First-principles data

AlCoFe (space group #156), neutral Al on the Co site (Al_Co) (14-fold site), 36-atom cell, from the pure elements by mBEEF (remark: doubtful: it includes the strain energy of another functional's geometry) => formation energy 0.1 eV
Ti₆C₂N (101) surface (space group #136), 8.7 Å film by DFT-LDA => computed band gap E_g 0.0 eV
ordered GaAs₀.₈Sb₀.₂ (space group #119), neutral Ga on the As site (Ga_As) (site 2 of 2), 30-atom cell, from the pure elements by SevenNet-l3i5 (machine-learned potential) => formation energy 1.1 eV
ZnPdRhY (110) surface (space group #216), 6.8 Å film by DFT-LDA (remark: doubtful: it includes the strain energy of another functional's geometry) => γ_surf 1.6 J/m^2
IrY₃ (100) surface (space group #62), 3.6 Å film by HSE06 hybrid DFT => work function Φ 2.8 eV
AuPdV (110) surface (space group #107), 3.9 Å film by MACE-MPA-0 (machine-learned potential) => γ_surf 1.4 J/m^2
RbH2SeI (space group Pmma), Br substituting for I, 1 in 8 by DD-r2SCANH => computed largest eigenvalue gap in the neighborhood of the Fermi level 6.143 eV, computed energy separation between the highest filled and lowest empty states 6.143 eV
La2Fe2CSi2 (space group C2/m) by DFT (PBEsol) => DOS within ~0.4 eV of E_F 0.538 states/eV per atom, VRH shear modulus G 53.44 GPa, E_Hill 136.0 GPa, ν_H 0.273, polycrystalline P-wave velocity 5.187 km/s, polycrystalline transverse sound velocity 2.900 km/s
NiCoZr₂ (100) surface (space group #11), 9.8 Å film by r2SCAN meta-GGA => work function Φ 3.7 eV
Si₃Ge₂Sn (100) surface (space group #119), 8.0 Å film, hydrogen-capped by DFT (PBEsol) => surface formation energy with respect to the bulk and H₂ molecules 0.234 J/m^2
tetragonal Fe2B (space group I4/mcm), Sb substituting for Fe, 1 in 16 by DFT (PBEsol) => DOS within ~0.4 eV of E_F 0.839 states/eV per atom, spin polarization near the Fermi level -15.00 %, total spin moment m_s of the cell 23.93 μ_B, maximum local spin moment 1.930 μ_B
Sn₂InPdBa (100) surface (space group #107), 4.8 Å film by r2SCAN meta-GGA => work function Φ 3.6 eV
Ru₃TiP₂ (010) surface (space group #26), 13.6 Å film by r2SCAN meta-GGA (remark: doubtful: the average over energy may be far from the value at the Fermi level itself, and can even change the other way) => DOS within ~0.2 eV of E_F 0.424 states/eV per atom
1T-VSe₂, substitutional Sn on the vanadium site (Sn_V), 1 in 9 by DFT-LDA (remark: not the ground state; doubtful) => DOS within ~0.4 eV of E_F 0.686 states/eV per atom
Sc4SbTeSeS (space group P2/m) by HSE06 hybrid DFT => computed band gap E_g 0.0 eV
1T-TaS₂, substitutional In on the Ta site (In_Ta), 1 in 9 by optB86b-vdW (remark: doubtful: it includes the strain energy of another functional's geometry) => ΔE_sub 2.7 eV
Ca3ScCu3Au (space group I4/mmm) by SevenNet-0 (machine-learned potential) => cell volume per atom 21 Å³ per atom
ZnCo₃ (10-10) surface (space group #166), 4.3 Å film by PBEsol+DMFT => largest lasting magnetic moment of any d shell in the paramagnetic regime 1.414 μ_B, max. instantaneous d moment 1.778 μ_B, quasiparticle mass enhancement 3.050
Co3CuAl4 (space group P4/mmm), (110) surface, 8.0 Å film by r2SCAN meta-GGA => average distance from each atom to its closest neighbor 2.423 angstrom, vertical distance between the film's topmost and bottommost nuclei 6.164 angstrom, minimum nearest-neighbour distance 2.360 angstrom
Al₅Pd₆ (space group #71) by MEAM (force field) (remark: without LO-TO splitting) => top zone-centre optical mode 335 cm⁻¹
Sc3Te (space group Cmcm) by SevenNet-l3i5 (machine-learned potential) => bulk modulus B 68 GPa
In₅Pt (100) surface (space group #140), 10.5 Å film by BEEF-vdW => work function Φ 4.2 eV
Rb2VSe5 (space group C2), (001) surface, 4.9 Å film by r2SCAN+rVV10 (remark: not the ground state) => maximum local spin moment 1.087 μ_B
InRuMg₂ (space group #194) by rMS-RPBEl => DOS within ~0.2 eV of E_F 0.548 states/eV per atom